First-principles data

Crystal  Symmetry  Method  Result
ErPdTl  P-62m  r2SCAN meta-GGA  first-neighbor distance r(Pd–Tl) 2.80 Å; first-neighbor distance r(Er–Pd) 3.01 Å
C₁₆H₂₈Mg₃N₂O₂₄  P1̄, no. 2  r²SCAN+rVV10  enthalpy of formation -1.03 eV/atom
Na3Cr4F12  R-3  r²SCAN+U shifted to the HSE06 gap  calculated absorption onset energy minus bandgap 0.00 eV; direct absorption onset at α = 10 μm⁻¹ 2.65 eV; optical absorption coefficient for vertical transitions at a wavelength of 589 nm 0.00 per μm; ideal solar cell efficiency η (thickness L = 0.5 μm, direct absorption) 10.0 %
FrK₃S₂  Pmc2₁, no. 26  r²SCAN+rVV10  CBM effective mass 0.31 m_e
La₂Pd₄BiAs₃  P4̄m2, no. 115  r2SCAN meta-GGA  first-neighbor distance r(Pd–As) 2.44 Å; first-neighbor distance r(Pd–Bi) 2.74 Å; first-neighbor distance r(La–As) 3.28 Å
Cu₂MgSnTe₄  P4̄2m, no. 111  r²SCAN+rVV10  elastic constant C11 64.9 GPa; elastic constant C12 41.8 GPa; elastic constant C13 41.7 GPa; elastic constant C33 67.7 GPa; elastic constant C44 24.7 GPa; elastic constant C66 27.2 GPa
Ta₅Ru₆Pt  Immm, no. 71  r2SCAN meta-GGA  elastic constant C11 401 GPa; elastic constant C12 232 GPa; elastic constant C13 199 GPa; elastic constant C22 371 GPa; elastic constant C23 221 GPa; elastic constant C33 405 GPa
SrPtZn  Pnma, no. 62  r2SCAN meta-GGA  calculated energy band gap 0.00 eV
Fr₂HgCl₄  I4/mmm, no. 139  r²SCAN+rVV10  CBM effective mass 0.60 m_e
Ce3PuO4Cl4  P4mm  r²SCAN+U  first-neighbor distance r(Ce–O) 2.36 Å; first-neighbor distance r(Pu–O) 2.36 Å; first-neighbor distance r(Pu–Cl) 3.11 Å; first-neighbor distance r(Ce–Cl) 3.15 Å
Ca₄Pd₄As₃  C2/c, no. 15  r2SCAN meta-GGA  average volume per atom 20.2 Å³/atom
Y₄PtAu₃  Pmm2, no. 25  r2SCAN meta-GGA  Y 4d orbital occupancy per atom 2.1; barycentre of the filled part of the Y 4d band referenced to the Fermi energy -2.48 eV; Pt 5d orbital occupancy per atom 9.0; barycentre of the filled part of the Pt 5d band referenced to the Fermi energy -3.37 eV; Au 5d orbital occupancy per atom 9.6; barycentre of the filled part of the Au 5d band referenced to the Fermi energy -5.24 eV
VMo₂B₄  Immm, no. 71  r2SCAN meta-GGA  real permittivity ε′ at 633 nm -8.5; imaginary part of the relative permittivity at 633 nm 18
Na₂AgSrBr₅  Cmc2₁, no. 36  r²SCAN+rVV10  average Bader volume of Na 10.1 Å3; average Bader volume of Ag 24.0 Å3; average Bader volume of Sr 19.4 Å3; average Bader volume of Br 40.9 Å3
MgCd4S5  R3m  r²SCAN+rVV10  energy separation between the two highest valence bands 0.00 eV
AgInGa₂  C2/m, no. 12  r2SCAN meta-GGA  L* value 92; a* -1; b* coordinate in CIELAB colour space -1; chroma C* 2